{"formula": "In3AlAs2Sb2", "sg": "P3m1", "case": "Ge substituting for Sb (site 2 of 2), 1 in 8", "xc": "SOGGA", "substitution energy [eV]": 0.29}